Relaxed structures from a DFT study of the gas-phase abstraction IrH(CO)4 + NH2 → Ir(CO)4 + NH3

They can include metastable forms and fragments. Learned potentials proposed many of the starting structures.

The reactants' complex (4 C, 3 H, 1 Ir, 1 N and 4 O atoms, doublet), relaxed in ωB97X-D3(BJ):
13
pbc="F F F"
Ir 0.503 -0.563 0.457
C -1.19 -1.362 -0.054
O -2.198 -1.83 -0.312
C 1.033 -0.004 -1.372
O 1.358 0.299 -2.414
C 2.016 -1.744 0.778
O 2.881 -2.447 1.016
C 0.544 1.212 1.238
O 0.545 2.241 1.73
H 0.062 -1.016 1.95
N -1.553 1.688 -1.306
H -2.418 1.149 -1.167
H -1.585 2.376 -0.543
